Computed values

[r²SCAN on r²SCAN+rVV10 geometries] a-InGaZnO4 functionalized with OH at 6.9 groups/nm², C atom (in C12H33HfN4; bonded to 3 H and N; one of 4 alike) of reacted Hf(NEtMe)4 (turned into C12H33HfN4 (with H from the slab, on Ga and O)), coverage 0.43 per nm² (remark: one small patch, and a learned potential made the glass; the surface is metastable, as it has a lower form; other products may be lower): ground-state partial charge on C from Bader analysis = 0.42 e, Q_Bader of C (final state, incl. core-hole charge) = -0.74 e, ΔN_Bader of the adsorbate (core-hole state minus ground state, overestimates charge transfer) = 0.13, max–min spread in initial-state C 1s chemical shifts among like atoms = 0.23 eV
[optB86b-vdW on r²SCAN geometries] hexagonal molybdenum phosphide (MoP) (P-6m2), vacancy-assisted Os migration, on P's site, paired with a vacancy of P (remark: not checked against measurements; the host rearranges differently round the pair and the lone vacancy): impurity–vacancy binding energy (positive if attractive) = 0.99 eV
[rev-vdW-DF2] saddle-point configuration for an inward N hop at the (Si,Ti)-terminated TiSi(210) surface, axes b < c < a, the most weakly bound atom of an adsorbed layer of 5.1 N atoms/nm² (5 per cell), with the others left on the surface, between its most stable site on the surface and that up to 2.15 Å deep: height of the nitrogen atom over the uppermost atoms of the pristine surface = -1.49 angstrom, r(N–nearest Si) = 1.80 angstrom, r(N–nearest Ti) = 1.95 angstrom, distance from N to its nearest N neighbor in the adlayer = 2.61 angstrom, net Bader charge of N = -1.84 e
[r²SCAN + harmonic transition-state theory] hexagonal tungsten carbide (WC) (P-6m2), interstitial N (N_i) diffusion, at rest N takes a site of C and pushes that atom out, in the slowest direction, nearly isotropic (remark: not checked against measurements; a lower path may have been missed; most of the impurity would be trapped at vacancies, so a measured diffusivity would be lower): log10 diffusivity (m²/s, T = 100 °C) = -39.5, log10 diffusivity (m²/s, T = 400 °C) = -24.4, log10 diffusivity (m²/s, T = 800 °C) = -17.4, apparent activation energy of the diffusion coefficient at 400 °C = 2.51 eV, common logarithm of the diffusion frequency factor D₀ in m²/s at 400 °C = -5.6
[ωB97M-V//ωB97X-D3(BJ)] gas-phase dissociation CoF(iPr-amd) → CoF + iPr-amd, iPr-amd: N,N'-diisopropylacetamidinato (remark: not checked against measurements; a ground state's spin is unsure; spin-contaminated): D_0 = 4.03 eV
[PBEsol on rescaled r²SCAN geometries] cubic ruthenium aluminide (RuAl) (Pm-3m), Mn_Al-O_i pair, CsCl type structure, 108-site supercell, 3.38 Å apart, sharing no host neighbours, O beside 2 Al and 2 Ru (remark: not checked against measurements; the lone Mn would take another site where the host is poor in Ru): binding energy (positive for attraction) = -0.076 eV
[r²SCAN on HSE06 geometries] monoclinic HfO2 (P21/c), La on Hf's site next to W on Hf's site, charge 0, spin 1/2, about C1 symmetry, nucleus: W with 7 O at 1.92 to 2.23 Å, part of the defect and with the most spin (remark: transition-metal guests' couplings missed their lab check; the orbital term is left out, and may be large; the isotropic part lacks core polarization; in a test radical the isotropic part was over 25% off the all-electron value): b(¹⁸³W) (hyperfine tensor with A∥ = a + 2b) = 29.7 MHz
[PBEsol + Landauer transport] O at the Σ5 (210)[001] symmetric tilt grain boundary in fcc Al, interstitial, 1.12 solute atoms per nm² (remark: the same calculation in r2SCAN missed its lab check on pure metals' clean boundaries; may not be converged): solute-induced increase in specific grain boundary resistance = 0.056 fΩ m², RA product = 0.442 fΩ m², average electron reflection coefficient = 39.8 %, Landauer conductance per unit area = 0.8995 ×10¹⁵ S/m²
[r2SCAN] a-InGaO (In:Ga = 2:1), In atom (bonded to 6 O; 3.84 Å from the defect) at interstitial H (charge +1; as a hydroxyl; nearest metals Ga at 2.2 Å, Ga at 2.5 Å, In at 2.7 Å, In at 2.8 Å and Ga at 2.8 Å) (remark: not checked against measurements; a learned potential made the glass; without the cell's charged background, about 0.2 eV higher per unit of positive charge; with the core hole its sign may differ): In 1s binding energy shift without final-state effects, relative to the In average in the defect-free film = -0.28 eV, ΔE_B(In 1s, initial state) with respect to the same site in the defect-free cell = 0.04 eV
[HSE06] V_O + 2H defect close to the Al2O3/Ge(001) interface, 0.4 Å into the amorphous Al2O3 from interface 1, the upper (001) face of Ge against Al2O3 (remark: one site in one model; the passivant doesn't stay bonded at the defect): total spin magnetisation in charge state 0 = 0.00 Bohr magnetons
[ωB97M-V//ωB97X-D3(BJ)] the gas-phase ion-pair formation e⁻ + LaCl2(NHtBu) → LaCl2⁻ + NHtBu⁺ (rearranged) + e⁻ (remark: not checked against measurements): thermodynamic threshold energy at 0 K = 7.72 eV
[rev-vdW-DF2] NH3 adsorbed on Mo(110) precovered with 1.1 PhMe per nm², 1.75 nm² cell (remark: this method missed its lab check on clean surfaces; the clean surface's cell may differ in width): adsorption energy penalty vs. the clean surface (positive = weaker binding) = 0.18 eV